We ran r²SCAN + spin-orbit coupling on conduction electrons in AgF6YZn (space group P-31c) and found that its 900 K Seebeck coefficient when doped to 1e+18 carriers per cubic centimeter is -561 μV K⁻¹, its 900 K Seebeck coefficient when doped to 1e+19 carriers per cubic centimeter is -364 μV K⁻¹ and its 900 K Seebeck coefficient when doped to 1e+20 carriers per cubic centimeter is -180 μV K⁻¹. When p-type conduction in MgPTe3 (space group C2/m) is calculated with HSE06 + spin-orbit coupling, the 900 K Seebeck coefficient when doped to 1e+18 carriers per cubic centimeter is 697 μV K⁻¹, the 900 K Seebeck coefficient when doped to 1e+19 carriers per cubic centimeter is 500 μV K⁻¹, the 900 K Seebeck coefficient when doped to 1e+20 carriers per cubic centimeter is 304 μV K⁻¹ and the 900 K Seebeck coefficient when doped to 1e+21 carriers per cubic centimeter is 119 μV K⁻¹. We ran HSE06 + spin-orbit coupling on conduction electrons in AlO5ScSr2 (space group Ima2) and found that its 900 K Seebeck coefficient when doped to 1e+18 carriers per cubic centimeter is -554 μV K⁻¹, its 900 K Seebeck coefficient when doped to 1e+19 carriers per cubic centimeter is -357 μV K⁻¹ and its 900 K Seebeck coefficient when doped to 1e+20 carriers per cubic centimeter is -172 μV K⁻¹. We ran r²SCAN + spin-orbit coupling on conduction electrons in As4Sr5 (space group Cmce) (remark: The undoped crystal's own electrons and holes change the coefficient by 10 μV/K or more up to 10¹⁸ per cm³ at 600 K and up to 10¹⁹ at 900 K, and the second set's often at heavier doping and lower temperature too. Those values hang on the gap, and on giving electrons and holes the same relaxation time. r2SCAN usually makes a gap too narrow. HSE06 gives these bands a gap of 1.03 eV) and found that its 900 K Seebeck coefficient when doped to 1e+18 carriers per cubic centimeter is -54 μV K⁻¹, its 900 K Seebeck coefficient when doped to 1e+19 carriers per cubic centimeter is -318 μV K⁻¹, its 900 K Seebeck coefficient when doped to 1e+20 carriers per cubic centimeter is -368 μV K⁻¹ and its 900 K Seebeck coefficient when doped to 1e+21 carriers per cubic centimeter is -172 μV K⁻¹. When conduction electrons in As3Cd4K (space group R-3m) is calculated with r²SCAN + spin-orbit coupling (remark: The undoped crystal's own electrons and holes change the coefficient by 10 μV/K or more up to 10¹⁹ per cm³ at 300 K, up to 10¹⁹ at 600 K and up to 10¹⁹ at 900 K, and the second set's often at heavier doping and lower temperature too. Those values hang on the gap, and on giving electrons and holes the same relaxation time. r2SCAN usually makes a gap too narrow), the 900 K Seebeck coefficient when doped to 1e+18 carriers per cubic centimeter is -74 μV K⁻¹, the 900 K Seebeck coefficient when doped to 1e+19 carriers per cubic centimeter is -83 μV K⁻¹ and the 900 K Seebeck coefficient when doped to 1e+20 carriers per cubic centimeter is -85 μV K⁻¹. When conduction electrons in AgInTe3Zn (space group Cm) is calculated with HSE06 + spin-orbit coupling, the 900 K Seebeck coefficient when doped to 1e+18 carriers per cubic centimeter is -371 μV K⁻¹, the 900 K Seebeck coefficient when doped to 1e+19 carriers per cubic centimeter is -202 μV K⁻¹ and the 900 K Seebeck coefficient when doped to 1e+20 carriers per cubic centimeter is -129 μV K⁻¹. We ran r²SCAN + spin-orbit coupling on conduction electrons in parkerite-type Bi2Rh3S2 (remark: The undoped crystal's own electrons and holes change the coefficient by 10 μV/K or more up to 10²¹ per cm³ at 300 K, up to 10²¹ at 600 K and up to 10²¹ at 900 K, and the second set's often at heavier doping and lower temperature too. Those values, of which some even have their sign reversed, hang on the overlap, and on giving electrons and holes the same relaxation time. r2SCAN can close a real gap) and found that its 900 K Seebeck coefficient when doped to 1e+18 carriers per cubic centimeter is 1 μV K⁻¹, its 900 K Seebeck coefficient when doped to 1e+19 carriers per cubic centimeter is 1 μV K⁻¹, its 900 K Seebeck coefficient when doped to 1e+20 carriers per cubic centimeter is 1 μV K⁻¹ and its 900 K Seebeck coefficient when doped to 1e+21 carriers per cubic centimeter is 3 μV K⁻¹. When electrons in Cu2CdIn2Se5 (space group Cm) is calculated with r²SCAN + spin-orbit coupling (remark: The undoped crystal's own electrons and holes change the coefficient by 10 μV/K or more up to 10¹⁸ per cm³ at 300 K, up to 10¹⁹ at 600 K and up to 10¹⁹ at 900 K, and the second set's often at heavier doping and lower temperature too. Those values hang on the gap, and on giving electrons and holes the same relaxation time. r2SCAN can close a real gap. HSE06 gives these bands a gap of 0.58 eV), the 900 K Seebeck coefficient when doped to 1e+18 carriers per cubic centimeter is -58 μV K⁻¹ and the 900 K Seebeck coefficient when doped to 1e+19 carriers per cubic centimeter is -74 μV K⁻¹. When p-type conduction in Ge2N2O (space group Cmc2_1) is calculated with r²SCAN + spin-orbit coupling, the 900 K Seebeck coefficient when doped to 1e+18 carriers per cubic centimeter is 833 μV K⁻¹, the 900 K Seebeck coefficient when doped to 1e+19 carriers per cubic centimeter is 635 μV K⁻¹, the 900 K Seebeck coefficient when doped to 1e+20 carriers per cubic centimeter is 438 μV K⁻¹ and the 900 K Seebeck coefficient when doped to 1e+21 carriers per cubic centimeter is 246 μV K⁻¹. When conduction electrons in Cl6Na3Rh (space group P-31c) is calculated with HSE06 + spin-orbit coupling, the 900 K Seebeck coefficient when doped to 1e+18 carriers per cubic centimeter is -788 μV K⁻¹, the 900 K Seebeck coefficient when doped to 1e+19 carriers per cubic centimeter is -589 μV K⁻¹, the 900 K Seebeck coefficient when doped to 1e+20 carriers per cubic centimeter is -391 μV K⁻¹ and the 900 K Seebeck coefficient when doped to 1e+21 carriers per cubic centimeter is -191 μV K⁻¹. When p-type conduction in S2Te (space group C2) is calculated with r²SCAN + spin-orbit coupling, the 900 K Seebeck coefficient when doped to 1e+18 carriers per cubic centimeter is 683 μV K⁻¹, the 900 K Seebeck coefficient when doped to 1e+19 carriers per cubic centimeter is 490 μV K⁻¹, the 900 K Seebeck coefficient when doped to 1e+20 carriers per cubic centimeter is 295 μV K⁻¹ and the 900 K Seebeck coefficient when doped to 1e+21 carriers per cubic centimeter is 124 μV K⁻¹. When p-type conduction in Ca2NSbZn (space group P4/mmm) is calculated with r²SCAN + spin-orbit coupling (remark: The undoped crystal's own electrons and holes change the coefficient by 10 μV/K or more up to 10²¹ per cm³ at 300 K, up to 10²¹ at 600 K and up to 10²¹ at 900 K, and the second set's often at heavier doping and lower temperature too. Those values hang on the overlap, and on giving electrons and holes the same relaxation time. r2SCAN can close a real gap. HSE06 gives these bands no gap), the 900 K Seebeck coefficient when doped to 1e+18 carriers per cubic centimeter is 23 μV K⁻¹, the 900 K Seebeck coefficient when doped to 1e+19 carriers per cubic centimeter is 24 μV K⁻¹, the 900 K Seebeck coefficient when doped to 1e+20 carriers per cubic centimeter is 27 μV K⁻¹ and the 900 K Seebeck coefficient when doped to 1e+21 carriers per cubic centimeter is 32 μV K⁻¹.